Simulation summary

indium antimonide (Imm2), (100) surface, d_slab = 8.4 Å | PBEsol | mean distance to the closest neighbouring atom 3.025 angstrom | slab thickness d between the centres of the outermost atoms 5.903 angstrom | smallest interatomic separation 3.007 angstrom